Simulation summary

bare Rh(111) surface, C atom (in CH3; bonded to 3 H, and to 3 Rh of the surface) of the adsorbed product of the step InMe3 → InMe2* + Me*, adsorbate coverage of 1.01 per nm² by r2SCAN ΔSCF on r2SCAN+rVV10 geometries (remark: not checked against measurements; the product may have lower forms) -> C 1s core-level shift relative to C bonded to 3 H and In in gas-phase InMe3, with the work function of the adsorbate-free surface added -0.24 eV, initial-state part of the C 1s shift (relative to C bonded to 3 H and In in gaseous InMe3, after adding the adsorbate-free surface's work function) 2.69 eV, final-state (screening) part of the C 1s shift (relative to C bonded to 3 H and In in gaseous InMe3, after adding the adsorbate-free surface's work function) -2.93 eV
amorphous SiO2 with 4.1 Si-CH3 groups/nm², C atom (in C5H2F6O2; bonded to O and 2 C, and to C of the surface) of reacted hexafluoroacetylacetone (enol) (turned into C6H5F6O2 (with CH3 from the slab, on Si)), adsorbate coverage of 0.69 per nm² by r2SCAN ΔSCF on r2SCAN+rVV10 geometries (remark: not checked against measurements; one small patch, and a learned potential made the glass; other products may be lower) -> BE(C 1s) minus that of C bonded to O and 2 C in H(hfac) gas with non-H neighbors at 1.23, 1.43 and 1.54 Å -1.53 eV, initial-state part of the C 1s shift (relative to C bonded to O and 2 C in gaseous Hhfac, 1.23, 1.43 and 1.54 Å from its heavy neighbours) -0.74 eV, final-state (screening) part of the C 1s shift (relative to C bonded to O and 2 C in gaseous Hhfac, 1.23, 1.43 and 1.54 Å from its heavy neighbours) -0.79 eV
bare β-Si3N4 (0001) surface, C atom (bonded to 3 H and C) of intact adsorbed EtSH, adsorbate coverage of 0.67 per nm² by r2SCAN ΔSCF on r2SCAN+rVV10 geometries (remark: not checked against measurements; the surface is metastable, as it has a lower form; at best metastable, as a reacted form is lower) -> C 1s binding energy shift relative to C bonded to 3 H and C in gas-phase ethanethiol 0.04 eV, initial-state part of the C 1s shift (relative to C bonded to 3 H and C in gaseous EtSH) 1.12 eV, final-state (screening) part of the C 1s shift (relative to C bonded to 3 H and C in gaseous EtSH) -1.08 eV
bare α-Al2O3(0001), C atom (in CF; bonded to F, and to O and Al of the surface) of reacted CF2 (split into CF (on Al and O) and F (on Al)), coverage 0.73 per nm² by HSE06 ΔSCF on r2SCAN+rVV10 geometries (remark: not checked against measurements; other products may be lower; less sure, as electrons probably drifted into a level that the hole pulls down) -> C 1s binding energy shift relative to C bonded to 2 F in gas-phase CF2 -4.25 eV
bare Ru(0001) surface, C atom (bonded to 3 H and N; one of 8 alike) of intact adsorbed Ta(NMe2)5, adsorbate coverage of 0.99 per nm² by PBEsol ΔSCF on r2SCAN+rVV10 geometries (remark: not checked against measurements; at best metastable, as a reacted form is lower) -> C 1s photoemission binding-energy shift ΔE_b from the C site bonded to 3 H and N in the gas-phase PDMAT precursor, corrected by adding the surface's pre-adsorption work function 0.02 eV
SiO2/4H-SiC stack with (0001) and (000-1) interfaces (model 3), C atom (bonded to 1 F at 1.43 Å and 3 Si at 1.89 to 1.91 Å; bonded to the added F; 0.7 Å into the 4H-SiC from the interface at the C face (000-1) of 4H-SiC) at a C dangling bond (backed by three Si) with added F (charge 0; at the interface at the C face (000-1) of 4H-SiC) in a stack by r2SCAN ΔSCF on HSE06 geometries (remark: atoms' shifts narrowly missed their lab check; one small model of the interface) -> XPS binding-energy shift of C 1s from the same atom's defect-free value 1.73 eV
bare Ir(111), C atom (in C6H18N3Si; bonded to 3 H and N; C-N 1.48 Å; one of 5 alike) of reacted SiH(NMe2)3 (split into C6H18N3Si (on Ir) and H (on Ir)), coverage 0.98 per nm² by r2SCAN ΔSCF on r2SCAN+rVV10 geometries (remark: not checked against measurements; other products may be lower) -> C 1s core-level shift relative to C bonded to 3 H and N in gas-phase SiH(NMe2)3, with the work function of the adsorbate-free surface added -0.18 eV, initial-state part of the C 1s shift (relative to C bonded to 3 H and N in gaseous SiH(NMe2)3, after adding the adsorbate-free surface's work function) 2.06 eV, final-state (screening) part of the C 1s shift (relative to C bonded to 3 H and N in gaseous SiH(NMe2)3, after adding the adsorbate-free surface's work function) -2.24 eV
bare Cu(111) surface, C atom (bonded to 3 F and C; one of 2 alike) of intact adsorbed hexafluoroacetylacetone (enol), adsorbate coverage of 1.14 per nm² by PBEsol ΔSCF on r2SCAN+rVV10 geometries (remark: not checked against measurements) -> core-level C 1s binding-energy shift (relative to C bonded to 3 F and C in gaseous Hhfac, 1.34, 1.34, 1.34 and 1.52 Å from its heavy neighbours, after adding the adsorbate-free surface's work function) -2.92 eV
pristine NiAl(110), C atom (bonded to 3 H and C; one of 2 alike) of intact adsorbed AlMe2(OiPr), adsorbate coverage of 1.08 per nm² by r2SCAN ΔSCF on r2SCAN+rVV10 geometries (remark: not checked against measurements) -> core-level C 1s binding-energy shift (relative to C bonded to 3 H and C in gaseous AlMe2(OiPr), after adding the adsorbate-free surface's work function) -0.92 eV, initial-state part of the C 1s shift (relative to C bonded to 3 H and C in gaseous AlMe2(OiPr), after adding the adsorbate-free surface's work function) 0.76 eV, final-state (screening) part of the C 1s shift (relative to C bonded to 3 H and C in gaseous AlMe2(OiPr), after adding the adsorbate-free surface's work function) -1.68 eV
clean amorphous InGaZnO4 surface, C atom (bonded to 3 H and C; C-C 1.54 Å) of intact adsorbed GaEt3, adsorbate coverage of 0.86 per nm² by PBEsol ΔSCF on r2SCAN+rVV10 geometries (remark: not checked against measurements; one small patch, and a learned potential made the glass; partly dissociated, with a bond stretched by over 18%; at best metastable, as a reacted form is lower) -> C 1s binding energy shift relative to C bonded to 3 H and C in gas-phase GaEt3 0.47 eV
bare RuAl(110), C atom (in C10H9Co2O4; bonded to 2 C and 2 Co) of reacted dicobalt hexacarbonyl tert-butylacetylene (split into C10H9Co2O4 (on Al and Ru), 2 × CO (on Ru) and H (on Ru)), coverage 1.00 per nm² by RPBE ΔSCF on r2SCAN+rVV10 geometries (remark: not checked against measurements; other products may be lower) -> core-level C 1s binding-energy shift (relative to C bonded to 2 C and 2 Co in gaseous CCTBA, after adding the adsorbate-free surface's work function) -2.16 eV
hydroxylated m-ZrO2(-111) at a bridging OH coverage of 4.5 nm⁻², C atom (in C5H9O2; bonded to 2 O and C) of reacted tBuCOOH (split into C5H9O2 (on Zr) and H (on O)), adsorbate coverage of 0.75 per nm² by PBEsol ΔSCF on r2SCAN+rVV10 geometries (remark: not checked against measurements; other products may be lower; less sure, as electrons probably drifted into a level that the hole pulls down) -> core-level C 1s binding-energy shift (relative to C bonded to 2 O and C in gaseous tBuCOOH) -1.56 eV
clean (-111)-oriented monoclinic HfO2 surface, C atom (in C3H10NSi; bonded to 3 H and Si; one of 3 alike) of reacted SiMe3(NHSiMe3) (split into C3H9Si (on O) and C3H10NSi (on Hf)), adsorbate coverage of 0.76 per nm² by PBEsol ΔSCF on r2SCAN+rVV10 geometries (remark: not checked against measurements; other products may be lower) -> core-level C 1s binding-energy shift (relative to C bonded to 3 H and Si in gaseous SiMe3(NHSiMe3)) -0.50 eV
bare Si(100) slab with p(2×2) dimer buckling, C atom (bonded to 3 H and N; one of 3 alike) of intact adsorbed NMe3, adsorbate coverage of 0.85 per nm² by HSE06 ΔSCF on r2SCAN+rVV10 geometries (remark: not checked against measurements) -> core-level C 1s binding-energy shift (relative to C bonded to 3 H and N in gaseous NMe3) -0.04 eV
bare Mo(110) surface, C atom (in C5H4; bonded to H and 2 C, and to Mo of the surface; one of 2 alike) of the adsorbed product of the step C5H5* → C5H4* + H* (earlier: Cp is adsorbed alone), adsorbate coverage of 0.89 per nm² by r2SCAN ΔSCF on r2SCAN+rVV10 geometries (remark: not checked against measurements; the product may have lower forms) -> core-level C 1s binding-energy shift (relative to C bonded to H and 2 C in gaseous CpH, 1.35 and 1.46 Å from its heavy neighbours, after adding the adsorbate-free surface's work function) -1.04 eV, initial-state part of the C 1s shift (relative to C bonded to H and 2 C in gaseous CpH, 1.35 and 1.46 Å from its heavy neighbours, after adding the adsorbate-free surface's work function) 2.02 eV, final-state (screening) part of the C 1s shift (relative to C bonded to H and 2 C in gaseous CpH, 1.35 and 1.46 Å from its heavy neighbours, after adding the adsorbate-free surface's work function) -3.06 eV
adsorbate-free CoSi2(111) cut to expose an intact Si-Co-Si sandwich layer, C atom (bonded to H, 2 C and Pt; one of 3 alike) of intact adsorbed Pt(MeCp)Me3, adsorbate coverage of 0.91 per nm² by RPBE ΔSCF on r2SCAN+rVV10 geometries (remark: not checked against measurements) -> core-level C 1s binding-energy shift (relative to C bonded to H, 2 C and Pt in gaseous Pt(MeCp)Me3, 1.43, 1.43 and 2.33 Å from its heavy neighbours, after adding the adsorbate-free surface's work function) -0.26 eV
TaN(100) (cubic, clean, distorted), C atom (bonded to 3 F and C; one of 2 alike) of intact adsorbed hexafluoroacetylacetone (enol), adsorbate coverage of 0.65 per nm² by r2SCAN ΔSCF on r2SCAN+rVV10 geometries (remark: not checked against measurements; the thin slab distorts; the surface is metastable, as it has a lower form; the slab is probably too thin, so it may be 0.4 eV off) -> core-level C 1s binding-energy shift (relative to C bonded to 3 F and C in gaseous Hhfac, 1.34, 1.34, 1.34 and 1.52 Å from its heavy neighbours, after adding the adsorbate-free surface's work function) -3.48 eV, initial-state part of the C 1s shift (relative to C bonded to 3 F and C in gaseous Hhfac, 1.34, 1.34, 1.34 and 1.52 Å from its heavy neighbours, after adding the adsorbate-free surface's work function) -1.30 eV, final-state (screening) part of the C 1s shift (relative to C bonded to 3 F and C in gaseous Hhfac, 1.34, 1.34, 1.34 and 1.52 Å from its heavy neighbours, after adding the adsorbate-free surface's work function) -2.18 eV
bare W(110) surface, C atom (bonded to 3 H and O) of intact adsorbed MeOH, adsorbate coverage of 0.88 per nm² by r2SCAN ΔSCF on r2SCAN+rVV10 geometries (remark: not checked against measurements) -> core-level C 1s binding-energy shift (relative to C bonded to 3 H and O in gaseous MeOH, after adding the adsorbate-free surface's work function) -1.01 eV, initial-state part of the C 1s shift (relative to C bonded to 3 H and O in gaseous MeOH, after adding the adsorbate-free surface's work function) 1.69 eV, final-state (screening) part of the C 1s shift (relative to C bonded to 3 H and O in gaseous MeOH, after adding the adsorbate-free surface's work function) -2.70 eV